DFT results

| compound | system | method | remark | result |
|---|---|---|---|---|
| bare (110)-oriented molybdenum surface | surface Mo atom (bonded to 10 Mo, and to C, O and S of the adsorbate; 0.1 Å above the adsorbate-free surface's top heavy atom) beside intact adsorbed COS, surface coverage 0.89 nm⁻² | r2SCAN ΔSCF on r2SCAN+rVV10 geometries | its lab check passed, but had no case like this; partly dissociated, with a bond stretched by over 18%; at best metastable, as a reacted form is lower | core-level Mo 3d5/2 binding energy (from the Fermi level, calibrated to one measured line) 227.87 eV; core-level Mo 3d5/2 binding-energy shift (relative to the substrate's own line) -0.03 eV; initial-state part of the Mo 3d5/2 shift (relative to the substrate's own line) 0.03 eV; final-state (screening) part of the Mo 3d5/2 shift (relative to the substrate's own line) -0.06 eV |
| Br-terminated Si(100)-(2×1) (one Br per dimer atom) | Mo atom (in Cl2MoO2; bonded to 2 O and 2 Cl, and to Br of the surface) of reacted MoO2Cl2 (turned into BrCl2MoO2 (with Br from the slab, on Si)), surface coverage 0.85 nm⁻² | PBEsol ΔSCF on r2SCAN+rVV10 geometries | its lab check passed, but had no case like this; its calibration, in a metal, may not carry over; other products may be lower; less sure, as electrons probably drifted into a level that the hole pulls down; functionals disagree widely; less sure for a transition metal in a compound | core-level Mo 3d5/2 binding energy (from the vacuum level of the adsorbate-free surface, calibrated to one measured line) 236.19 eV |
| bare r-TiO2(110) (rutile phase) | Mo atom (in ClMoO2; bonded to 2 O and Cl, and to O of the surface) of reacted MoO2Cl2 (split into ClMoO2 (on O and Ti) and Cl (on Ti)), surface coverage 0.87 nm⁻² | PBEsol ΔSCF on r2SCAN+rVV10 geometries | its lab check passed, but had no case like this; its calibration, in a metal, may not carry over; other products may be lower; less sure, as electrons probably drifted into a level that the hole pulls down; functionals disagree widely; less sure for a transition metal in a compound | core-level Mo 3d5/2 binding energy (from the vacuum level of the adsorbate-free surface, calibrated to one measured line) 237.86 eV |
| amine-functionalized monoclinic HfO2(001) bearing 3.8 bridging NH2 and 3.8 bridging OH groups per square nanometer | Mo atom (in F5Mo; bonded to 5 F, and to O of the surface) of reacted MoF6 (split into F5Mo (on O) and F (on Hf)), surface coverage 0.95 nm⁻² | HSE06 ΔSCF on r2SCAN+rVV10 geometries | its lab check passed, but had no case like this; the surface is metastable, as it has a lower form; its calibration, in a metal, may not carry over; other products may be lower; less sure, as electrons probably drifted into a level that the hole pulls down; functionals disagree widely; less sure for a transition metal in a compound | core-level Mo 3d5/2 binding energy (from the vacuum level of the adsorbate-free surface, calibrated to one measured line) 239.65 eV |